Calculations on Ca6AuIn5 intermetallic [Cmmm] with DFT (r2SCAN) yield an interband contribution to ε2 at 0.5 eV of 57, an interband contribution to ε2 at 0.75 eV of 22, an interband contribution to ε2 at 1 eV of 15, an interband contribution to ε2 at 1.25 eV of 14, an interband contribution to ε2 at 1.5 eV of 15 and an interband contribution to ε2 at 2 eV of 11.